Calculated properties

Task: estimate the PBEsol result for Cd8S2O3SeTe2 in Pmm2 (remark: doubtful: the cell and its end members may not have kept one structure).
Answer: energy of mixing from Cd8S5SeTe2 and Cd8O5SeTe2 in the Pmm2 structure 34.92 meV/atom